First-principles data

We ran HSE06 on Li at the Al position (LiAl) in GaAl3P4 (P-43m) (an ordered alloy) and found that its r_min(Li–Ga), charge state q = +4 is 2.45 angstrom, its Li off-site displacement, q = +4 is 2.41 angstrom, its r_min(Li–P), charge state q = 0 is 2.36 angstrom, its Li off-site displacement, q = 0 is 0.02 angstrom, its r_min(Li–P), charge state q = -2 is 2.38 angstrom and its Li off-site displacement, q = -2 is 0.00 angstrom.
When zb-AlN:Be,Hf with Be on 8.33% and Hf on 8.33% of cation sites (stress-free, one quasi-random Al40Be4Hf4N48 cell) is calculated with r2SCAN (remark: not checked against measurements), the ΔE relative to wurtzite is 43.9 meV per formula unit.
When Al on Sn's site next to Zn on Sn's site in rutile SnO2 (P42/mnm) (charge -2, spin 1/2, about Cs symmetry, nucleus: Sn with 6 O at 1.99 to 2.15 Å, 2.15 Å from the atom with the most spin) is calculated with HSE06 (remark: the isotropic part lacks core polarization), the isotropic ¹¹⁹Sn hyperfine coupling constant A_iso is 160 MHz and the anisotropic ¹¹⁹Sn hyperfine coupling constant b (A∥ = a + 2b) is 8.12 MHz.
We ran r2SCAN-D4//ωB97X-D3(BJ) on the gas-phase dissociative ionization e⁻ + YCp2H → YCp2⁺ + H + 2 e⁻ (remark: not checked against measurements) and found that its thermochemical threshold Eth(0 K) is 7.87 eV.
When Al diffusion along the Σ3 (110) twist grain boundary in bcc Mo is calculated with RPBE (remark: the same calculation in r2SCAN missed its lab check), the solute segregation energy from the preferred site in bulk molybdenum (negative for binding) is 0.03 eV.
We ran rev-vdW-DF2 on the reaction SiH3N(CH3)2* → N(CH3)2* + SiH3* on Si-terminated tetragonal MoSi2(112) precovered with 8.1 CO per nm² (1.24 nm² cell) (remark: this method missed its lab check on clean surfaces' barriers; the layer has a lower arrangement that the search missed; the surface itself rearranges; counts from the reactant's rearranged layer; the top may be too high, as its layer is in a higher form than the reactant's; may include a further rebuilding of the surface) and found that its transition-state energy relative to the gas-phase reactant is 1.93 eV.
We ran LAK on r2SCAN geometries on a Ga atom (bonded to 4 O; 3.92 Å from the defect) at interstitial H (charge -1; as H on metal; nearest metals Zn at 1.8 Å, In at 1.8 Å, Zn at 3.2 Å, Ga at 3.4 Å and Ga at 3.7 Å) in amorphous indium gallium zinc oxide with an atomic ratio of In:Ga:Zn = 4:1:1 (remark: such values missed their lab check; a learned potential made the glass; usually not the lowest form at this charge; includes a lasting rearrangement of the glass) and found that its ⁷¹Ga C_Q is 22.5 MHz.
When RhCl(PF3)2 + H2O2 → Rh(OOH)(PF3)2 + HCl (gas-phase protonolysis) is calculated with r2SCAN-D4//ωB97X-D3(BJ) (remark: the same calculation in ωB97M-V missed its lab check on transition metals' reaction enthalpies), the ΔrH(298 K) is 9.3 kJ mol⁻¹.
We ran transition-state theory with Eckart tunneling on r2SCAN-D4//ωB97X-D3(BJ) (ωB97X-V for some structures) on W(NH2)3Cl3 + NH3 → W(NH2)4Cl2 + HCl (gas-phase protonolysis) (remark: the same calculation in ωB97M-V missed its lab check on rates) and found that its common logarithm of the high-pressure limiting rate coefficient in cm³ molecule⁻¹ s⁻¹ at 100 °C is -17.8, its common logarithm of the high-pressure limiting rate coefficient in cm³ molecule⁻¹ s⁻¹ at 200 °C is -16.7, its common logarithm of the high-pressure limiting rate coefficient in cm³ molecule⁻¹ s⁻¹ at 300 °C is -16.1 and its common logarithm of the high-pressure limiting rate coefficient in cm³ molecule⁻¹ s⁻¹ at 400 °C is -15.6.
We ran r2SCAN+rVV10 on an O atom (in CH4GaO; bonded to H and Ga; accepting an H bond from O) of the adsorbed product of the step O-GaMe2* + H2O → O-GaMe(OH)* + CH4 (earlier: GaMe3 binds at O-H and loses Me as CH4) on bixbyite-phase In2O3(111) after hydroxylation, with 3.4 OH/nm² in bridging positions (coverage 0.56 per nm²) (remark: the product may have lower forms) and found that its d(O–H) is 0.96 angstrom, its d(O–Ga) is 1.86 angstrom, its r(H···A) as hydrogen-bond acceptor from O–H is 1.78 angstrom and its vertical position with respect to the top non-H surface atom prior to adsorption is 1.8 angstrom.
We ran RPBE//rev-vdW-DF2 on CHC* → CH* + C* on Si/Ti-terminated Ti5Si3(0001) (remark: the program warned about an electronic state) and found that its intrinsic activation energy of the surface step, from the adsorbed reactant is 2.16 eV.
When a gain peak (mostly the symmetric C-H stretch of CH2 bonded to C and N) in the infrared difference spectrum (after less before, reacting groups only, field normal to the surface, 20 cm-1 line width) of the step O-H* + SiMe3(NEt2) → O-SiMe2(NEt2)* + CH4 on amorphous SiO2 with 4.1 OH/nm² (1.5 nm² cell) is calculated with r2SCAN+rVV10 (remark: not checked against measurements; one small patch, and a learned potential made the glass; the product may have lower forms), the per-cell gain in infrared absorption intensity, given as that of one equally tall line is 18 km/mol.
We ran r2SCAN+rVV10 on one Ne atom in ZnSnO3 (amorphous) (at one cell's bottleneck, centred 1.04 Å from the nearest atom of the undisturbed glass, closest contact Ne to Zn 2.11 Å) (remark: a learned potential made the glass; bonds of the glass change; the gas only turns or shifts at the saddle) and found that its jump distance is 0.7 angstrom and its largest net atomic displacement in the glass network on barrier crossing is 1.1 angstrom.
We ran HSE06 ΔSCF on an O atom (bonded to 3 Hf at 2.01 to 2.07 Å; 2.4 Å from the defect's centre; 1.2 Å into the amorphous HfO2 from the SiO2/HfO2 interface nearest the channel's lower face) at interstitial H (charge -1; 0.3 Å into the amorphous HfO2 from the SiO2/HfO2 interface nearest the channel's lower face) in a stack of Si(110)/SiO2/HfO2 stack (remark: atoms' shifts narrowly missed their lab check; one small model of the interface; includes this model's interface dipole) and found that its O 1s XPS peak shift on the binding-energy scale, measured from the mean position inside the defect-free amorphous SiO2 covering the top of the channel is -1.95 eV.
We ran r2SCAN on HSE06 geometries on the B–Ti complex (BMg–TiMg) in MgO (magnesium oxide) (charge -1, spin 1, about Cs symmetry, nucleus: B with 1 O at 1.35 Å, 1 Ti at 2.17 Å and 2 Mg at 2.51 Å, part of the defect, 2.17 Å from the atom with the most spin) (remark: the sign means little, as η is near 1) and found that its nuclear quadrupole coupling constant of ¹¹B is -2.69 MHz.
We ran r2SCAN with semicore states on a Ga atom (bonded to 4 O at 1.86 to 1.89 Å) in amorphous indium gallium zinc oxide with an atomic ratio of In:Ga:Zn = 5:1:3 (defect-free, quenched sample 6) (remark: such values missed their lab check; a learned potential made the glass) and found that its ⁷¹Ga C_Q is -9.9 MHz.
When the B–Be complex (BN–BeB) in hexagonal boron nitride (at the measured lattice, charge 0, spin 1/2, about Cs symmetry, nucleus: Be with 3 N at 1.59 to 1.92 Å, part of the defect, 2.15 Å from the atom with the most spin) is calculated with PBEsol on HSE06 geometries, the ⁹Be Fermi contact parameter is -6.12 MHz, the axial hyperfine constant (A∥ − a_iso)/2 of the ⁹Be nucleus is -1.52 MHz and the Voronoi spin population of the atom is 0.083 electrons.
We ran r2SCAN-D4//ωB97X-D3(BJ) on the gas-phase dissociative electron attachment e⁻ + NbCl5(NHMe2) → NbCl4(NHMe2)⁻ + Cl (remark: not checked against measurements) and found that its thermochemical threshold Eth(0 K) is 1.07 eV.
We ran HSE06 on r2SCAN geometries on an extra Ir atom in amorphous CaMgSi2O6 (charge +1, Fermi level at mid-gap, mean over cells' lowest sites) (remark: not checked against measurements; a learned potential made the glass) and found that its E_sol (ref. free Ir atom) is -3.08 eV.
When Sb impurity in Rh (rhodium) (Fm-3m) is calculated with r2SCAN (remark: this method missed its lab check on differences between solutes), the equilibrium vacancy-mechanism diffusion activation energy Q, measured from its lowest-energy site is 3.38 eV.
When the reaction O-H* + SiH2(NHtBu)2 → O-SiH2(NHtBu)* + tBuNH2 (first ligand exchange) on hydroxylated m-HfO2(-111) surface with 2.3 nm⁻² terminal and 2.3 nm⁻² bridging OH (1.31 nm² cell) is calculated with r2SCAN+rVV10, the reaction-induced change in the cell's outward surface dipole, with any gaseous byproduct removed, relative to the surface before the step is 0.43 e Å.
When a bilayer of HfSSe (S-Hf-Se from the bottom) on HfSe2 in AbC AbC stacking (sites lettered from the bottom, anions in capitals, strained to a common lattice) is calculated with optB86b-vdW (remark: not checked against measurements), the electrostatic potential difference (vacuum above minus vacuum below) is 1.5 mV, the interlayer shear mode of rigid layers is 15.1 cm-1 and the interlayer breathing frequency ωLB in the rigid-layer model is 29.0 cm-1.
When the reaction AlCl3(g) → AlCl2* + Cl* (dissociative adsorption; AlCl2 goes to the C atom and Cl to the Si atom) at two bonded surface atoms (bare Si and bare C) on (11-20)-oriented 4H-SiC with an otherwise H-saturated surface (1.07 nm² cell) is calculated with r2SCAN+rVV10 (remark: the saddle covers only a later part of the step; charges from the smooth valence density), the transition-state Bader charge of the reacting carbon atom is -2.78 e, the transition-state Bader charge of the reacting silicon atom is 2.77 e, the transition-state Bader charge of the reacting aluminum atom is 2.32 e and the transition-state Bader charge of the reacting chlorine atom is -0.78 e.
When the etch step (*As)2(*AsBr)GaBr → the surface without it + GaBr(g) (GaBr leaving; once the site has reacted with 1 Br2) on clean GaAs(110) (1.35 nm² cell) is calculated with HSE06-D3(BJ)//r2SCAN+rVV10 (remark: its k-points omit Γ, so the gap may be too wide), the calculated thin-slab bandgap (before the etch step, surface states included) is 2.05 eV, the slab HOMO energy vs. vacuum before the reaction step is -6.09 eV, the vacuum-referenced lowest unoccupied eigenvalue of the slab prior to the step is -4.04 eV, the calculated E_LUMO − E_HOMO of the reacted thin slab (surface states counted, any gas product removed) is 1.80 eV, the highest occupied orbital energy ε_HOMO of the slab relative to E_vac (post-step, any volatile product removed) is -5.79 eV and the lowest unoccupied energy level of the slab relative to vacuum after the reaction step and removal of any gaseous product is -3.98 eV.
When an H atom (neighbours Ga at 1.63 Å (which has 3 O), Ga at 2.03 Å (3 O); nearest O at 2.85 and 2.93 Å) at an O vacancy holding one H (charge 0; as H on metal; the missing O was bonded to 3 Ga; nearest metals Ga at 1.9 Å, Ga at 2.0 Å, Ga at 2.4 Å, Zn at 2.9 Å and Zn at 3.4 Å) in amorphous gallium zinc oxide with an atomic Ga:Zn ratio of 1:1 is calculated with HSE06 on r2SCAN geometries (remark: not checked against measurements; a learned potential made the glass; it may ionize in a larger cell; this form is never the stable one in HSE06), the ¹H isotropic hyperfine parameter a is -40.6 MHz, the weakest principal hyperfine coupling to the hydrogen-1 nucleus is -7.3 MHz, the ¹H A-tensor principal value (middle by absolute value) is -57.1 MHz and the largest-magnitude principal value of the ¹H hyperfine tensor is -57.4 MHz.
When interstitial Li (Li_i) in Ta4N3 (I4/mmm) (vacancy-ordered rock-salt structure) is calculated with r2SCAN (remark: not checked against measurements; the ideal crystal is unstable in this method), the dissolution energy of Li, referenced to bulk Li is 3.96 eV.
When P on In's site next to Sn on In's site in zinc-blende InP (F-43m) (charge +1, atom: Sn with 4 P at 2.49 to 2.54 Å, part of the defect) is calculated with PBEsol ΔSCF on r2SCAN geometries (remark: such values missed their lab check, which had only other elements; one k-point can split like atoms by about 0.3 eV), the Sn 3d core-level binding energy shift relative to substitutional Sn on the In site in charge state +1 is -0.24 eV.
When the gas-phase dissociation GaCp3⁻ → GaCp2 + Cp⁻ is calculated with ωB97M-V//ωB97X-D3(BJ) (remark: not checked against measurements), the energy of dissociation at 0 K is 1.53 eV.
When the etch step (*Ge)(*GeH)2Ge(OCH3) + H2O(g) → (*Ge)(*GeH)Ge(OCH3)(OH) + *GeH2 (H2O breaking the Ge-Ge chain bond) on Ge(110) with a monolayer of H (one on each outermost Ge atom) (1.36 nm² cell) is calculated with r2SCAN+rVV10, the zero-point vibrational energy (ZPVE) correction to the barrier height from the adsorbed state is -0.13 eV, the ΔZPE (separated reactants → TS) is -0.06 eV, the ZPE correction to the reactant adsorption energy is 0.07 eV and the ZPE correction to ΔE_rxn (product relative to separated reactants) is 0.01 eV.
When the TiN/o-Hf0.5Zr0.5O2/TiN stack in short circuit ((001)-oriented Pca2_1 film, N-terminated (111) electrodes) (8 cation planes thick, ordered alloy, rock-salt TiN strained to fit the film, abrupt single-domain model, polarization counted from cubic fluorite, with 1/2 O removed for each outermost cation at its top interface, at the bottom electrode) is calculated with r2SCAN+rVV10 (remark: this method missed its lab check; an electrode reconstructed; includes any change in the interface's bonding), the n-type SBH difference between polarization states (away from minus toward the electrode) is -1.80 eV and the effective screening length is -0.116 angstrom.
We ran DD-r2SCAN on Fe at the Zr position (FeZr) in baddeleyite (zirconia) (net spin 4 μB at charge 0 and 5 μB at charge -1) (remark: the spin is unsure; the host also self-traps holes; such values missed their lab check) and found that its vertical PL energy, valence band hole captured by the defect at q = -1 is 0.12 eV and its optical ionization energy (vertical) for hole detrapping from charge 0 is 2.18 eV.
We ran r2SCAN+rVV10 on a polar orthorhombic Hf0.5Zr0.5O2(111) thin film (space group Pca2_1) with rhodium (111) top and bottom electrodes shorted together (6 cation planes thick, ordered alloy, fcc Rh strained to fit the film, abrupt single-domain model, polarization counted from cubic fluorite, with 1/2 F added for each outermost cation at its top interface, polarized toward the top interface) (remark: not checked against measurements; the film became distorted at an interface; includes any change in the interface's reconstruction) and found that its energy change from the stoichiometric interface (relative to F2 at 0 K, uncorrected) is -3.55 eV per F added.